First-principles data

crystal  space group  functional  result
T′-phase praseodymium cuprate  -  r2SCAN+U  net moment without 4f moments 0.00 μB per formula unit
Pr₂US₅  Pnma  r2SCAN  net moment without 4f moments 2 μB per formula unit; magnetisation without 4f moments 0.13 T
TbMnO3  Pnma  r2SCAN+U  net moment without 4f moments 4 μB per formula unit; magnetisation without 4f moments 0.82 T
Sr₂SmCu₂NbO₈  I4/mcm  r2SCAN+U  net moment without 4f moments 0.00 μB per formula unit